With DFT (PBEsol), we obtain for SrCuSi (strontium copper silicide) (P-6m2) a density of 4.53 g/cm3 and a DOS at the Fermi level of 0.55 per eV per atom. Calculations on Nb3GaC2 (niobium gallium carbide) (R3m) with DFT (r2SCAN) yield a density of 7.73 g/cm3, an energy above the convex hull of competing phases of -12 meV/atom, an E_coh of 6.87 eV atom⁻¹ and a DOS at the Fermi level of 0.25 per eV per atom.